Calculated properties

WC run on (100) orthorhombic BiO₄P surface [Cmcm], 10.5 Å thick film finished: EA = 4.15 eV
DFT-PBE run on WMoO6 [Pmn21] finished: average electron effective mass = 0.76 m0